optB88-vdW predicts that a (110) film of ScAuAg (about 7 Å thick) has a density of states within about 0.2 eV of the Fermi level of 0.690 states/eV per atom. DFT (PBEsol) predicts that ordered InP0.4Sb0.6 (010) in Immm (thickness t = 8.7 Å) has a density of states within about 0.2 eV of the Fermi level of 0.599 states/eV per atom.